{"formula": "amorphous InGaZnO4 quenched at 270 K/ps", "case": "Ga atom (bonded to 4 O at 1.84 to 1.92 Å), sample 5, generated by quenching, no defect introduced", "xc": "r²SCAN with semicore states", "remark": "such values missed their lab check; a learned potential made the glass", "quadrupole interaction constant C_Q of the ⁷¹Ga nucleus [MHz]": 26.0}